At the r2SCAN+rVV10 level, a hafnium adatom on ruthenium (0001) (remark: this method missed its lab check on barriers; the program warned about an electronic state) shows a hopping diffusion barrier in the easiest direction of 0.402 eV.
At the rev-vdW-DF2 level, a single Os adatom on monolayer MoS2 (remark: the same calculation in r2SCAN+rVV10 missed its lab check on barriers) shows a hopping diffusion barrier in the easiest direction of 1.427 eV.
At the RPBE level, a single molybdenum adatom on Cu(111) whose surface layer is a quarter Pt (remark: not checked against measurements; the added element's arrangement is assumed) shows a hopping diffusion barrier in the easiest direction of 0.259 eV.
At the r2SCAN+rVV10 level, a lone Ru ad-atom directly on ZrN(100), with no layer in between (remark: this method missed its lab check on barriers; the program warned about an electronic state) shows a hopping diffusion barrier in the easiest direction of 1.114 eV.
At the RPBE level, a single copper adatom on Ta(110) whose surface layer is a quarter In (remark: not checked against measurements; the added element's arrangement is assumed) shows a hopping diffusion barrier in the easiest direction of 0.699 eV.
According to r2SCAN+rVV10, a lone Mo adatom on Mo(110) strained biaxially by +3% (remark: not checked against measurements) has a hopping diffusion barrier in the easiest direction of 0.604 eV.
According to r2SCAN+rVV10, a lone Ru adatom on 3% biaxially compressed Co(0001) (remark: not checked against measurements) has a hopping diffusion barrier in the easiest direction of 0.033 eV.
According to PBEsol, a lone molybdenum adatom on a pseudomorphic Pd monolayer film on W(110) (remark: not checked against measurements; functionals disagree on its spin; the added element's arrangement is assumed) has a hopping diffusion barrier in the easiest direction of 0.530 eV.
At the RPBE level, a single N adatom on bare θ-TaN(0001), ending in Ta (remark: the same calculation in r2SCAN+rVV10 missed its lab check on barriers) shows a hopping diffusion barrier in the easiest direction of 0.554 eV.
At the r2SCAN+rVV10 level, a nitrogen adatom on iron (100) (remark: this method missed its lab check on barriers) shows a hopping diffusion barrier in the easiest direction of 1.305 eV.
According to r2SCAN+rVV10, a single Cu adatom on Al(110) (remark: this method missed its lab check on barriers; the adatom is metastable, as it's lower once it enters or rearranges the surface) has a hopping diffusion barrier in the easiest direction of 0.579 eV, a hopping diffusion barrier in the second easiest direction of 1.336 eV and a barrier for exchange with a surface atom of 0.495 eV.
At the r2SCAN+rVV10 level, a chlorine adatom on iridium (111) (remark: this method missed its lab check on barriers) shows a hopping diffusion barrier in the easiest direction of 0.152 eV.
At the RPBE level, a hydrogen adatom on platinum (111) (remark: the same calculation in r2SCAN+rVV10 missed its lab check on barriers) shows a hopping diffusion barrier in the easiest direction of 0.070 eV.
According to r2SCAN+rVV10, a ruthenium adatom on hafnium (0001) (remark: this method missed its lab check on barriers; the program warned about an electronic state; the slab's magnetism may be an artefact) has a hopping diffusion barrier in the easiest direction of 0.244 eV.
According to RPBE, a Rh self-adatom on Rh(111) with 25 at.% Mn in the outermost layer (remark: not checked against measurements; the added element's arrangement is assumed) has a hopping diffusion barrier in the easiest direction of 0.074 eV.
At the RPBE level, a single Al adatom on bare RuAl(110) (remark: the same calculation in r2SCAN+rVV10 missed its lab check on barriers) shows a hopping diffusion barrier in the easiest direction of 0.719 eV and a hopping diffusion barrier in the second easiest direction of 0.899 eV.